DFT results

RPBE on rescaled r²SCAN geometries predicts that Nᵢ diffusion in molybdenum hemicarbide (Mo₂C) in No. 60 (resting state: N_C + kicked-out C) (remark: not checked against measurements; the lowest interstitial has a host atom off its site, which may take a high barrier to reach; in the undisturbed crystal it would dissolve less, bind to vacancies more strongly and perhaps move faster; reaching this path from the most stable site may cost more) has a migration barrier for diffusion along [001] (without zero-point energy) of 1.49 eV and a migration barrier for diffusion along [001] (with zero-point energy from r2SCAN) of 1.47 eV.
rev-vdW-DF2 predicts that AlH2(acac) adsorbed on Al/Cu-terminated θ-CuAl2(101) (acac: acetylacetonate) has a longest Al-O bond length within the adsorbate of 1.85 Å, a longest C-O bond length within the adsorbate of 1.48 Å and a longest Al-H bond length within the adsorbate of 1.81 Å.
transition-state theory with Eckart tunneling on ωB97M-V//ωB97X-D3(BJ) predicts that the gas-phase ligand exchange WBr5 + SiCl4 → WBr4Cl + SiBrCl3 (remark: not checked against measurements; strong spin-orbit coupling is left out) has a log10 of the reaction probability per collision (100 °C, high-pressure limit) of -19.2, a log10 of the reaction probability per collision (200 °C, high-pressure limit) of -16.5, a log10 of the reaction probability per collision (300 °C, high-pressure limit) of -14.7 and a log10 of the reaction probability per collision (400 °C, high-pressure limit) of -13.4.
r²SCAN+rVV10//rev-vdW-DF2 predicts that the reaction SiH3SiH2* → SiH3* + SiH2* on Si-terminated HfSi(210) (axes b < c < a) (remark: the same calculation in rev-vdW-DF2 missed its lab check; an adsorbate has partly split) has an activation barrier from the adsorbed reactant of 0.88 eV.
r²SCAN on HSE06 geometries gives a complex of Y replacing Al and a N self-interstitial in aluminium nitride (AlN) (charge +2, spin 1/2, about C1 symmetry, nucleus: N with 4 Al at 1.82 to 1.91 Å, 3.33 Å from the atom with the most spin) (remark: in a test radical the isotropic part was over 25% off the all-electron value) an isotropic ¹⁴N hyperfine coupling a of 6.21 MHz and an axial ¹⁴N hyperfine coupling b (A∥ = a + 2b) of 1.75 MHz.
PBE0-D3(BJ)/SMD//B3LYP-D4 predicts that the hydrolysis of the Si–C bond in Si(OH)₃-CH₂SiH₃ (a cluster model of SiC or SiCO) by water in aqueous solution (6 further explicit waters, in pure water, a second alternative to the lowest path found, direct path with no adduct) (remark: this method missed its lab check) has a Gibbs energy barrier at 25 °C (largest rise from the reactants or any minimum reached first) of 180.7 kJ/mol.
transition-state theory on rev-vdW-DF2//r²SCAN+rVV10 predicts that the reaction OH* + phenol → OPh* + H2O (surface group's replacement) on α-cristobalite SiO2(101) with 4.9 single silanols per nm² (1.63 nm² cell) (remark: not checked against measurements) has a log10 of the rate of crossing the barrier in s⁻¹ (from the gas at 1 Torr, per free site, 100 °C) of -7.1, a log10 of the rate of crossing the barrier in s⁻¹ (from the gas at 1 Torr, per free site, 200 °C) of -5.6, a log10 of the rate of crossing the barrier in s⁻¹ (from the gas at 1 Torr, per free site, 300 °C) of -4.6, a log10 of the rate of crossing the barrier in s⁻¹ (from the gas at 1 Torr, per free site, 400 °C) of -3.9, a log10 of the rate constant of crossing the barrier in s⁻¹ (from the adsorbed state, 100 °C) of -5.7 and a log10 of the rate constant of crossing the barrier in s⁻¹ (from the adsorbed state, 200 °C) of -2.0.
RPBE predicts that a single Nb adatom at an A step (with a square microfacet) of Ru(0001) has an energy at the step's foot relative to the terrace of -1.013 eV.
r²SCAN-D4/SMD//B3LYP-D4 with no outer waters gives the aqueous conversion of [Pb(CH2N5)(OH)(H2O)3] (roughly square pyramidal, singlet, ligand bound by 1 ring N) to [Pb(CH2N5)(OH)(H2O)2] (seesaw, singlet, ligand bound by 1 ring N) (balanced by liquid water; ligand, in any protonation state: 5-aminotetrazolate) (remark: not checked against measurements) a standard Gibbs energy change at 25 °C of -7.5 kJ/mol.
rev-vdW-DF2 predicts that the H-transfer step from adsorbed CH₃CH₂C to the Ir(100) surface, CH₃CH₂C* → CH₃CHC* + H* (remark: this method missed its lab check) has an activation barrier from the adsorbed reactant of 0.68 eV.
PW6B95-D3(BJ)//ωB97X-D3(BJ) (ωB97X-V for some structures) predicts that WHCl₄ + H₂ → WH₂Cl₃ + HCl (gas-phase protonolysis) (remark: the same calculation in ωB97M-V missed its lab check on activation energies; strong spin-orbit coupling is left out) has an activation enthalpy at 298 K (from separated reactants, doublet path) of 91.2 kJ/mol.
r²SCAN + harmonic transition-state theory predicts that Arᵢ diffusion in platinum dialuminide (PtAl₂) in No. 225 (lowest-energy state has Ar occupying a Pt site with that Pt displaced, Ar partial pressure 1 bar, assuming dilute solution and no compound) (remark: not checked against measurements; the lowest interstitial has a host atom off its site, which may take a high barrier to reach; in the undisturbed crystal it would dissolve less, bind to vacancies much more strongly and perhaps move faster; the saddle has a very soft mode, so its vibrations are rough; one saddle of the network is mostly a move of host atoms, with an assumed prefactor; reaching this path from the most stable site may cost more) has a log10 of the permeability in atoms/(m s) (100 °C) of -71.7, a log10 of the permeability in atoms/(m s) (400 °C) of -32.5 and a log10 of the permeability in atoms/(m s) (800 °C) of -14.3.
harmonic transition-state theory on r²SCAN+rVV10//rev-vdW-DF2 gives the reaction SiH3CH3* → CH3* + SiH3* on Ru/Si-terminated CsCl-type RuSi(110) precovered with 3.1 PF3 per nm² (in-plane cell area 0.97 nm²) (remark: the same calculation in rev-vdW-DF2 missed its lab check on clean surfaces' barriers; the surface itself rearranges) a log10 of the backward rate constant in s⁻¹ (300 °C, per site at unit coverages) of 7.6 and a log10 of the reaction probability per collision from the gas (300 °C, if the layer doesn't block it) of -1.9.
harmonic transition-state theory on RPBE//rev-vdW-DF2 predicts that the reaction Rh(Me-amd)(CO)2* → Rh(CH3NC(CH3)NCH2)(CO)2* + H* on Rh(111) precovered with 7.6 CO per nm² (1.57 nm² cell, Me-amd: N,N'-dimethylacetamidinate) (remark: any barrier to entering the layer is left out; may be too fast, as any rise to the separated fragments isn't counted) has a log10 of the reaction probability per collision from the gas (300 °C, if the layer doesn't block it) of -22.9.
r²SCAN-D4/SMD//B3LYP-D4 predicts that H₃PO₄-mediated Si–N bond scission in the SiCN model cluster SiF₃-NHCH₃ in water (3 additional explicit H₂O, etchant at 1 mol L⁻¹, associative reaction path) (remark: this method missed its lab check; no saddle was found, so a constrained structure stands in for it) has a Gibbs energy of the first transition state relative to the separated reactants (Si-O forms, 25 °C) of 26.7 kJ/mol.
TASK gives a missing indium atom near the interface of In₀.₅Ga₀.₅As coherently grown on InP(001) (interface 1, 2.2 Å into In₀.₅Ga₀.₅As, 4×As coordination) (remark: one site in one model; a metastable level in HSE06; the defect moves or rebonds away from this site; not converged with the cell's size; the same calculation in HSE06 missed its lab check) a transition level above valence band of In0.5Ga0.5As (+1/0) of 0.64 eV.
r²SCAN + T-matrix and Boltzmann transport predicts that Pb on Ga's site in β-Ga2O3 in C2/m (octahedral Ga site, charge +1, no free-carrier scattering, 1e20 defects/cm³) (remark: this method missed its lab check on dopants that give free carriers; the defect's scattering is probably a little low; the longest shear waves are probably too slow) has a mean phonon-defect scattering rate from the force-constant change alone (1 THz) of 0.12 ns⁻¹.
HSE06 ΔSCF on r²SCAN+rVV10 geometries predicts that a Si atom (in C4H13N2Si; bonded to H and 2 N, and to O of the surface) of the adsorbed product of the step SiH(NMe2)3 → SiH(NMe2)2* + NMe2* on clean wz-ZnO(101̄0) surface (coverage 0.75 × 10¹⁴ cm⁻²) (remark: its lab check passed, but had no case like this; the product may have lower forms) has a core-level Si 2p3/2 binding energy (from the vacuum level of the adsorbate-free surface, calibrated to one measured line) of 107.30 eV.
rev-vdW-DF2 predicts that the band of the symmetric Mo-O stretch of O bonded to Mo (one mode per cell) at the reacting site after the step O-H* + MoO2Cl2 → O-MoO2Cl* + HCl on TiN(111), with a full layer of O in the places of the next N, and H on one O in three (0.9 nm² cell) (remark: such values missed their lab check in r2SCAN+rVV10; an idealized termination; the product may have lower forms) has a harmonic wavenumber of 937 cm-1.
HISS predicts that the V_O + 2F defect close to the β-Ga₂O₃(2̄01)/amorphous SiO₂ interface (1.0 Å from interface 1 on the β-Ga₂O₃ side) (remark: one site in one model; shallow levels aren't counted) has a stable charge across the gap of β-Ga2O3 of 0.00 e.
r²SCAN predicts that Pt replacing Al in Ru₂Al₃ in No. 139 (lowest of the nonequivalent sites, elemental-reference or zero-vacancy-energy bounds for the rich limits, equilibrium with other compounds disregarded) (remark: not checked against measurements) has a solution energy (Ru-rich, Pt from bulk Pt) of 0.30 eV and a solution energy (Al-rich, Pt from bulk Pt) of 1.58 eV.
r²SCAN predicts that an O atom (bonded to 2 In and 1 Ga; 3.91 Å from the defect) at an O vacancy holding two H (charge +2; as one H on metal and a hydroxyl; the missing O was bonded to 1 In, 1 Ga and 2 Zn; nearest metals Zn at 2.0 Å, Zn at 2.0 Å, In at 2.2 Å, Ga at 2.4 Å and Zn at 3.4 Å) in amorphous In-Ga-Zn oxide (In:Ga:Zn = 1:1:2) (remark: not checked against measurements; a learned potential made the glass; without the cell's charged background, about 0.2 eV higher per unit of positive charge; with the core hole its sign may differ) has an initial-state O 1s binding-energy shift (relative to its element's mean in the defect-free film) of -0.08 eV and an initial-state O 1s binding-energy shift (relative to the same atom without the defect) of 0.04 eV.
PBEsol on HSE06 geometries gives Mn replacing Al in alpha-aluminium oxide in No. 167 (charge -1, spin 5/2, about C3 symmetry, nucleus: Al with 6 O at 1.85 to 1.99 Å, 3.41 Å from the atom with the most spin, mean of 3 alike) a quadrupole coupling eQVzz/h of ²⁷Al of -5.21 MHz and a net spin on the atom (in its Voronoi cell) of 0.004 electrons.
PBEsol on r²SCAN geometries predicts that an extra B atom in amorphous Ru46W28N26 (relaxed from the largest voids, mean over sites) (remark: not checked against measurements; a learned potential made the glass) has a solution energy (against bulk B) of -0.76 eV.